{"formula": "Ni3AgSb2Bi", "sg": "Cm", "case": "+1.5% uniaxial strain along [001]", "xc": "r2SCAN meta-GGA", "density of electronic states g(E) within roughly 0.2 eV on either side of the Fermi level [states/eV per atom]": 0.421, "strain energy [meV/atom]": 1.290, "longitudinal stress in uniaxial tension (+) or compression (−) [GPa]": 1.418}
{"formula": "Mg2ZnSe2Te", "sg": "No. 119", "xc": "RS-DDH", "calculated energy band gap [eV]": 2.8}
{"formula": "Cd5Hg2Te7", "sg": "No. 160", "case": "+1.5% biaxial strain in the (0001) plane", "xc": "PET-MAD-S 1.6 (machine-learned potential)", "V/N [Å^3/atom]": 36}
{"formula": "Co5Pt4", "sg": "I4/mmm", "xc": "EAM (force field)", "V/N [Å^3/atom]": 13}
{"formula": "BiCrCl6", "sg": "No. 5", "xc": "optB88-vdW+U", "largest local spin magnetic moment μ_spin [μB]": 2.991}
{"formula": "NbVRu3Si2", "sg": "R3m", "case": "+3% biaxial strain in the (0001) plane, other dimensions held", "xc": "r2SCAN meta-GGA", "remark": "doubtful", "strain energy [meV/atom]": 42.46}
{"formula": "Zr2TiCo2Si3", "sg": "No. 36", "case": "+2% biaxial strain in the (001) plane, other dimensions held", "xc": "WC", "density of electronic states g(E) within roughly 0.4 eV on either side of the Fermi level [states/eV per atom]": 0.811}
{"formula": "Hf3Zr3GeSi2", "sg": "No. 189", "xc": "PET-OMat-S (machine-learned potential)", "min. optical phonon freq. at Γ (imag. as negative) [cm^-1]": 77.57}
{"formula": "Hf2S2SeTe", "sg": "No. 6", "case": "Pm order with 60% unlike pairs", "xc": "HSE06 hybrid DFT", "remark": "doubtful: a label or description may not fit the structure that was computed", "calculated energy band gap [eV]": 0.6}
{"formula": "Cu2AsCl", "sg": "No. 156", "case": "at 1.5 GPa", "xc": "SevenNet-l3i5 (machine-learned potential)", "remark": "doubtful: it relaxed to a cell whose proportions differ from the given one's by over 8%", "V/N [Å^3/atom]": 18}
{"formula": "Ga2SSe2", "sg": "No. 9", "xc": "DFT (PBEsol)", "V/N [Å^3/atom]": 24}
{"formula": "Ta4Rh", "sg": "No. 87", "xc": "HSE06 hybrid DFT", "E_f [eV/atom]": -0.3}
{"formula": "BaLaFeRuO6", "sg": "I-4", "xc": "MACE-MPA-0 (machine-learned potential)", "remark": "without LO-TO splitting", "top zone-centre optical mode [cm^-1]": 611}
{"formula": "V9W4", "sg": "No. 166", "xc": "DFT (PBEsol)", "a [Å]": 4.867, "c-axis length [Å]": 26.36, "theoretical density [g/cm³]": 11.00, "avg. NN distance rNN [Å]": 2.497}
{"formula": "Cd4HgS3Te2", "sg": "No. 8", "xc": "DFT (PBEsol)", "E_f [eV/atom]": -0.4}
{"formula": "C6H7FO3", "sg": "P1", "case": "at 1 GPa", "xc": "r2SCAN+D3(BJ)", "calculated energy band gap [eV]": 5.5}